Computed values

tetragonal Cu₂NiTi in P4/nmm; DFT-HSE06; calculated bandgap: 0.0 eV
KRuO3 in P21/c, +0.5% biaxial strain in the (001) plane; optPBE-vdW; calculated bandgap: 0.2 eV
trigonal Ga₃InAsSb₃ in P3m1, same cell size and shape as InGa₃PSb₃; DFT-HSE06; calculated bandgap: 0.0 eV
rhombohedral AlIn₃GaN₅ in R3m, same cell size and shape as ScIn₃AlN₅; DFT-PBEsol; calculated bandgap: 0.0 eV